When the (100) surface of KMnSb (P4/nmm) (6.8 Å film) is calculated with MACE-MPA-0 (machine-learned potential) (remark: not the ground state), the γ_surf is 0.38 J m-2.
When ordered Li4Zn0.5Cd0.5N2 (No. 10) is calculated with LDA (remark: doubtful: it includes the strain energy of another functional's geometry), the ΔH_mix relative to Li4ZnN2 (R-3m) and Li4CdN2 (R-3m) is 7.162 meV/atom.
When CdHg5Se6 (No. 157) is calculated with PET-OMAD-S+D3(BJ) (machine-learned potential), the bulk modulus K is 55 GPa.
When MoNNb (No. 156) is calculated with r²SCAN, the volume per atom is 13.0 Å³/atom.
We ran r2SCAN-L on neutral Sn_Au (next to 1 Au, 1 In and 6 Sn) in Au4In3SbSn2 (No. 156) (30-atom cell) and found that its DOS near E_F (about ±0.4 eV) is 0.387 states/eV per atom.
We ran PBEsol on Ca2Ag2CoO2S2 (I4/mmm) (remark: doubtful: the average over energy may be far from the value at the Fermi level itself, and can even change the other way) and found that its DOS near E_F (about ±0.4 eV) is 0.417 states/eV per atom.
When neutral P_i in Ga6InP7 (No. 44) (28-atom cell) is calculated with PBEsol, the calculated ε(lowest unoccupied) − ε(highest occupied) is 0.000 eV.
When Ba2O5Y2(010) (No. 12) (6.4 Å film) is calculated with HSE06, the E_vac − E_VBM is 4.18 eV.